Simulation summary

| Compound | Case | Functional | Remark | Hf 4f7/2 core-level binding energy (CLBE, from the surface's pre-adsorption vacuum level, aligned to one measured peak) [eV] |
|---|---|---|---|---|
| hydroxylated monoclinic HfO2(-111), with 2.3 terminal OH and 2.3 bridging OH per nm² | surface Hf atom (bonded to 6 O, and to F of the adsorbate; 1.9 Å below the adsorbate-free surface's top heavy atom) beside intact adsorbed hexafluorobutadiene, coverage 0.76 per nm² | r2SCAN ΔSCF on r2SCAN+rVV10 geometries | its lab check passed, but had no case like this; its calibration, in a metal, may not carry over; a bond of the surface opens; less sure for a transition metal in a compound | 21.51 |